Simulation summary

At the r2SCAN level, tetragonal AgAuCuSbSe4 [I-4] shows a formation energy of -0.1 eV per atom.
According to PBEsol, MgZn2S3 [Cmc21] has a volume of 20 Å³ per atom.
According to HSE06, trigonal Ta2WSiC4 [P3m1] (biaxially strained by +1.6% in the (0001) plane, cell otherwise fixed) has a lowest optical phonon at the zone centre (negative if imaginary) of 60.70 cm⁻¹.
At the r2SCAN level, orthorhombic TiNbWRu [Pmmm] shows an electron-phonon coupling constant λ of 0.329 and an electrons' mean free path at 300 K of 12.51 nm.
According to MACE-MPA-0 (machine-learned potential), Pd2P4S11O [P2] (remark: doubtful: the cell and its end members may not have kept one structure) has an energy of mixing from PdP2O6 and PdP2S6 in the Pmna structure of 17.4 meV/atom.
According to r²SCAN+rVV10, monoclinic Hf2Pt2Se7Te [Pm] has a density of states within about 0.4 eV of the Fermi level of 0.167 states/eV per atom.
According to HSE06, Lu2Ru3Pt [R-3m] has a computed band gap of 0.0 eV.
According to vdW-DF3-opt1, graphite (C) [P63/mmc] (+2% uniaxial strain along [1-100], other dimensions held) (remark: doubtful; without LO-TO splitting) has a highest zone-center phonon frequency of 1544 cm⁻¹. In experiments on unstrained C (graphite, P63/mmc), the highest zone-centre phonon is 1587 cm⁻¹ (single crystal, E1u mode, infrared-active).